When MgB2H8 (P42nm) (+1% biaxial strain in the (100) plane, other dimensions held) is calculated with DFT-PBEsol, the conduction-band effective mass is 0.62 m0. When ZrTi3O8 (Cm) (+1% biaxial strain in the (010) plane) is calculated with DFT-PBEsol, the conduction-band effective mass is 0.70 m0. When Li₂VNbO₆ (Fm-3m, #225) is calculated with revTPSS (remark: doubtful), the conduction-band effective mass is 0.37 m0. We ran DFT-PBE on Li₄ZrS₃O (Cmc2₁, #36) (uniaxially strained by -0.8% along [100]) and found that its conduction-band effective mass is 1.80 m0. When ZrSn₂SSe₅ (P3m1, #156) is calculated with DFT (LDA) (remark: doubtful: the gap is so narrow that the bands may be inverted), the conduction-band effective mass is 0.42 m0. We ran DFT-PBE on Zn₄SSeTe₂ (P3m1, #156) and found that its conduction-band effective mass is 0.09 m0. We ran revTPSS on Rb3NbO8 (I-42m) (-1% biaxial strain in the (100) plane) and found that its conduction-band effective mass is 2.23 m0. We ran LAK on GeSi₇ (R3m, #160) (uniaxially strained by +3% along [0001]) and found that its conduction-band effective mass is 0.30 m0.